Crystal; Case; Method; Remark; Minimum Ti–N bond length [Å]; Longest Ti-N bond distance [Å]; Surface–adsorbate Ti–Cl bond length [Å]
bare (100) face of TiN; "surface Ti atom (bonded to 5 N, and to Cl of the adsorbate; 0.1 Å below the adsorbate-free surface's top heavy atom; one of 3 alike) beside reacted SiCl4 (split into Cl3Si (on Ti) and Cl (on Ti)), adsorbed at a surface density of 0.86 × 10¹⁴ per cm²"; r2SCAN+rVV10; other products may be lower; 2.06; 2.13; 2.68